Dy2Fe2AlGe4 (Cmce); PBE; lattice constant a 5.525 Å; lattice constant b 15.11 Å; lattice constant c 7.490 Å
Sn2PbSi (R3m), uniaxial [0001] strain of -1%; PBEsol; calculated band gap 0.00 eV